- orthorhombic tantalum monoboride (TaB) (Cmcm), +1.5% shear deformation between [100] and [010]: HSE03 near-Fermi-level density of states (DOS, window half-width ≈ 0.2 eV) 0.196 states/eV per atom, average Fermi velocity 7.063 10⁵ m/s, strain energy 1.999 meV atom⁻¹, tangential stress 3.821 GPa
- rhombohedral scandium bismuth sulfide (ScBiS3) (R3c): DFT-PBEsol mean atomic volume 23 Å³/atom
- hexagonal intermetallic MgCd5 (P-62m): DFT-HSE06 near-Fermi-level density of states (DOS, window half-width ≈ 0.2 eV) 0.258 states/eV per atom
- tetragonal InNa2PS4 (I-42m): DFT (LDA) (remark: doubtful) electron effective mass 0.55 m_0